First-principles data

crystal  system  theory  remark  IAO partial charge on N in the ground state [e]
SiO2/Si3N4  N atom (bonded to 3 Si at 1.71 to 1.77 Å; 1.7 Å from the defect's centre; 5.0 Å into the amorphous Si3N4 from the interface) at a Si dangling bond (backed by three N) (charge +1; 6.4 Å into the amorphous Si3N4 from the interface) in a stack  hybrid DFT (HSE06)  one small model of the interface  -1.10